Computed values

With r²SCAN, we obtain for Ti3Re2Ag (P4/mmm) a specific surface energy of the easiest face in its most favourable termination of 1.00 J/m² and a WF of the most easily formed facet in its most stable termination of 3.97 eV.
Calculations on HfSb (P213) with r²SCAN yield a specific surface energy of the easiest face in its most favourable termination of 1.10 J/m².